Computed values

Within HISS, an O vacancy with 2 N in place of 2 O beside it near the interface of amorphous SiO2 on amorphous InGaZnO4 (0.3 Å into the amorphous SiO2 from interface 1) (remark: one site in one model; a metastable level in HSE06; involves a charge at which two N have bonded as N2 or its anion; the defect moves or rebonds away from this site; includes a wider rearrangement of the stack; an unsure charge correction; the same calculation in HSE06 missed its lab check) is found to have an E(+5/+4) − E_V, with E_V of amorphous InGaZnO4 of 1.13 eV, an E(+4/+3) − E_V, with E_V of amorphous InGaZnO4 of 2.84 eV and an E(+3/+2) − E_V, with E_V of amorphous InGaZnO4 of 3.31 eV.